Calculations on Ag2AlIO6 (Fm-3m, No. 225) with r2SCAN+rVV10 yield a net magnetic moment of 0.00 μB/atom. With r2SCAN, we obtain for TcAg2Zn (P-3m1, No. 164) (remark: the magnetic order is undecided) a net magnetic moment of 0.03 μB/atom. With r2SCAN, we obtain for MgSi3 (P-3, No. 147) a net magnetic moment of 0.00 μB/atom. With r2SCAN, we obtain for CaMg15Si8 (R3m, No. 160) a net magnetic moment of 0.00 μB/atom.